Within DFT-HSE06, HfAg2TeO6 (R3) is found to have a calculated E_gap of 2.35 eV.
ZnRhSc (Pnma) was studied in DFT-r2SCAN, where its E_f equals -0.73 eV atom⁻¹.
Within r2SCAN+rVV10, the (321) surface of La4Ge2Bi (I-42d) is found to have a surface energy of 1.02 J m⁻².
CaIn (Pm-3m) was studied in DFT-r2SCAN, where its mass per unit volume equals 4.55 g/cm3, its energy relative to competing phases equals 7 meV atom⁻¹, its atomisation energy per atom equals 2.82 eV atom⁻¹ and its DOS(E_F) equals 0.43 per eV per atom.
Within r2SCAN+rVV10, SnIn2ZnO6 (R3) is found to have an energy relative to competing phases of 34 meV atom⁻¹.
Within DFT-r2SCAN, the (11-21) face of NiMnAs (P-62m) is found to have a DFT-r2SCAN adsorption energy of atomic hydrogen of -0.61 eV, a DFT-r2SCAN adsorption energy of atomic oxygen of -0.46 eV and an E_ads(H) − E_ads(O) (r2SCAN) of -0.16 eV.
AlCuZr (Imma) was studied in DFT-r2SCAN, where its volume per atom equals 16.2 Å³ per atom.
Within DFT-r2SCAN, Ti2PbO6 (Pbcn) is found to have a self-trapping energy of the hole polaron of 0.35 eV, a hole polaron level above the VBM of 1.21 eV and an energy level above the VBM of a hole self-trapped on O of 1.21 eV.